monoclinic CsLiSO4 (caesium lithium sulphate) (space group P21/c, monoclinic); r2SCAN+SOC; spin splitting of the valence band 0.00 meV; coefficient α of the SOC-induced valence-band spin splitting 0.00 eV Å; SOC-induced conduction-band spin splitting 0.00 meV; conduction-band spin-splitting coefficient α 0.00 eV Å